Simulation summary

bare Rh(111) versus amorphous SiO2 with 4.1 OH per nm², initial uptake of RuO4 with no inhibitor, precursor at 10 Pa by transition-state theory on r2SCAN+rVV10 (no better than guessing on published processes) (remark: this method missed its lab check on sticking probabilities; first steps on ideal surfaces, not a film's selectivity; one patch of a glass that a learned potential made; the limits are for a further step that takes 1 s or no time; the slab has a lower form; this approach missed its lab check on selectivity; uptake on Rh(111) may be too high) -> lower limit of log10 r_uptake(Rh(111)) − log10 r_uptake(SiO2) at 150 °C 11.3, lower limit of log10 r_uptake(Rh(111)) − log10 r_uptake(SiO2) at 250 °C 10.0, lower limit of log10 r_uptake(Rh(111)) − log10 r_uptake(SiO2) at 350 °C 9.1, upper bound on log10 of the uptake-rate ratio, Rh(111) to SiO2, at 150 °C 23.4, upper bound on log10 of the uptake-rate ratio, Rh(111) to SiO2, at 250 °C 22.0, upper bound on log10 of the uptake-rate ratio, Rh(111) to SiO2, at 350 °C 21.1